r²SCAN+rVV10 with HSE06 band edges gives the cubic InSb(110)/cubic YNiBi(110) heterointerface (remark: this method missed its lab check) a ΔE_c (InSb relative to YNiBi) of -0.65 eV.